crystal  case  functional  remark  result
TiN (100), bare  Mo(CO)6 adsorbed on a full inhibitor layer of butanal (bound by butanal → C4H7O* + ½ H2; 5.6 per nm²), cell footprint 1.78 nm², gas pressure set to 10 Pa  transition-state theory on r²SCAN+rVV10  not checked against measurements; with estimated vibrations  common logarithm of the fraction of sites occupied by the intact molecule at equilibrium at 250 °C, disregarding reactions -8.0
bare W(110)  triethylaluminium adsorbed on a full inhibitor layer of butanethiol (bound by BuSH → C4H9S* + ½ H2; 6.1 per nm²), less one molecule per cell,, 1.48 nm² cell  rev-vdW-DF2//r²SCAN+rVV10  not checked against measurements; its electronic state is in doubt; the reference layer relaxed to a lower form  adsorption energy for molecular (undissociated) adsorption, negative if favorable -0.51 eV
amorphous WO3 with 4.1 OH per nm² (a model of tungsten's native oxide)  reaction C5H13O3Si* + H2O → C5H14O3Si + OH* at a full inhibitor layer of trimethoxy(propyl)silane (bound by Si(nPr)(OMe)3 + H* → SiC5H13O2* + CH4O; 2.0 per nm²), 1.46 nm² cell, gas at 10 Pa  transition-state theory on r²SCAN+rVV10  this method missed its lab check on layers' densities and losses; a higher saddle may lie on the way; one patch of a glass that a learned potential made; with estimated vibrations  log10 of the net turnover frequency in s⁻¹ at 150 °C, neglecting competing reactions -12.3; log10 of the net turnover frequency in s⁻¹ at 250 °C, neglecting competing reactions -9.9; log10 of the net turnover frequency in s⁻¹ at 350 °C, neglecting competing reactions -8.3; log10 of the net turnover frequency in s⁻¹ at 450 °C, neglecting competing reactions -7.1
amorphous HfO2 with 6.7 OH per nm², functionalized through O-H* + Ru(dmpd)2 → O-Ru(dmpd)* + Hdmpd, dmpd = dimethylpentadienyl  reaction Ru(dmpd)* + H2 → RuH(dmpd)* + H* (with that H on an atom that held the fragment), cell footprint 1.19 nm², gas pressure set to 10 Pa  transition-state theory on ωB97M-V//r²SCAN+rVV10  not checked against measurements; one patch of a glass that a learned potential made; the precursor's own reaction is doubtful  log10 of the forward rate constant from the adsorbed state (s⁻¹) at 250 °C 4.5
bare Ru(0001)  reaction C8H17S* → C8H16 + SH* at a full inhibitor layer of 1-octanethiol (bound by OctSH → C8H17S* + ½ H2; 5.7 per nm²), 1.57 nm² cell  optB88-vdW//r²SCAN+rVV10  r2SCAN+rVV10 missed its lab check on layers' densities and losses  barrier height 1.55 eV; ΔE_rxn to the adsorbed products 1.15 eV; overall reaction energy to the desorbed, non-interacting products 2.69 eV; energy cost of desorbing the volatile by-product 1.54 eV
GaN(0001) with three OH and one H2O per four surface Ga atoms  reaction O-H* + HfCl4 → O-HfCl3* + HCl, cell footprint 1.05 nm², gas pressure set to 10 Pa  transition-state theory on ωB97M-V//r²SCAN+rVV10  not checked against measurements; other bonds change too; the polar slab has an unscreened field; the slab has a lower form  Arrhenius-form activation energy for release of the gaseous product from the surface at 250 °C 0.21 eV; log10 of the first-order rate constant for desorption of the gaseous product in s⁻¹ at 250 °C 12.4
a-SiO2 with an OH site density of 4.1 sites/nm²  reaction O-H* + RuO4 → O-RuO3(OH)* at a full inhibitor layer of (dimethylamino)dimethyl(octyl)silane (bound by SiMe2(nOct)(NMe2) + H* → SiC10H23* + C2H7N; 2.8 per nm²), slab cell with a surface area of 1.45 nm²  r²SCAN+rVV10  an unconfirmed saddle; one patch of a glass that a learned potential made; the slab has a lower form  TS H···O distance, shorter reacting contact 1.09 Å; longer forming-or-breaking H-O distance at the TS 1.37 Å; d(Ru–O) of the reacting pair at the TS 2.18 Å
amorphous Si3N4 with 4.3 NH2 and 4.3 NH per nm²  tris(acetylacetonato)iridium adsorbed, 2.33 nm² cell  transition-state theory on r²SCAN+rVV10  not checked against measurements; one patch of a glass that a learned potential made; the slab has a lower form  Arrhenius E_des for intact molecular desorption at 250 °C 0.96 eV; log10(A_des / s⁻¹) for molecular desorption at 250 °C 19.2; log10 of the molecular desorption rate constant in s⁻¹ at 150 °C 7.7; log10 of the molecular desorption rate constant in s⁻¹ at 250 °C 10.0; log10 of the molecular desorption rate constant in s⁻¹ at 350 °C 11.4; log10 of the molecular desorption rate constant in s⁻¹ at 450 °C 12.5
O-MoH(C5H5)2*-modified a-TiO2 (4.1 OH per square nanometre), the chemisorbed product of O-H* + MoCp2H2 → O-MoH(C5H5)2* + H2  reaction MoH(C5H5)2* + H2 → MoH2(C5H5)* + CpH, cell footprint 1.46 nm², gas pressure set to 10 Pa  transition-state theory on optB88-vdW//r²SCAN+rVV10  not checked against measurements; a lower path may exist; one patch of a glass that a learned potential made; the adsorbed and transition states count from slightly different forms of the surface; the reference surface relaxed to a lower form; the surface rearranged as it relaxed; with estimated vibrations  log10 of the net turnover frequency in s⁻¹ at 150 °C, neglecting competing reactions -16.3; log10 of the net turnover frequency in s⁻¹ at 250 °C, neglecting competing reactions -12.7; log10 of the net turnover frequency in s⁻¹ at 350 °C, neglecting competing reactions -10.3; log10 of the net turnover frequency in s⁻¹ at 450 °C, neglecting competing reactions -8.5
bare Cu(111)  reaction [C2H2N3]* + Ru(tmm)(CO)3 → [C2H2N3]Ru(tmm)(CO)2* + CO (Ru(tmm)(CO)3 = tricarbonyl(trimethylenemethane)ruthenium) at a full inhibitor layer of 1,2,4-triazole (bound by triazole → C2H2N3* + ½ H2; 5.4 per nm²), less one molecule per cell,, 1.48 nm² cell  optB88-vdW//r²SCAN+rVV10  not checked against measurements  ΔE_rxn (separated reactants → adsorbed products) 0.06 eV; reaction energy from the separated reactants to the separated products 0.36 eV